DFT results

Q: What does DFT-PBEsol give for In$_{5}$B$_{3}$N$_{8}$ [Cmm2]?
A: The hole mass (harmonic mean over directions) is 0.190 m_e.

Q: What does optB88-vdW give for In3GaAl2N6 [P3m1]?
A: The hole mass (harmonic mean over directions) is 0.316 m_e.